DFT results

* triclinic Cu13O12(O2) [P-1], (001) face: r2SCAN+U+rVV10 surface energy σ 0.46 J m⁻²
* (011)-oriented orthorhombic Mg2MnN2 surface [Immm]: r2SCAN+rVV10 surface energy σ 1.46 J m⁻²
* (0001)-oriented rhombohedral NaSr3CdAsS3 surface [R3m]: DFT (r2SCAN) surface energy σ 0.32 J m⁻²
* Ag3SbTe4 [C2/m], (111) surface: r2SCAN+rVV10 surface energy σ 0.48 J m⁻²
* Pb2InTe2I [Cmcm], (041) surface: DFT (r2SCAN) surface energy σ 0.13 J m⁻²
* (110)-oriented tetragonal YFe4P2 surface [P4_2/mnm]: DFT (r2SCAN) surface energy σ 1.71 J m⁻²
* (021)-oriented monoclinic KBa3SbTe2 surface [Cc]: r2SCAN+rVV10 surface energy σ 0.53 J m⁻²
* (11-20)-oriented hexagonal LiCu3AlSbO6 surface [P-6c2]: DFT (r2SCAN) surface energy σ 1.09 J m⁻²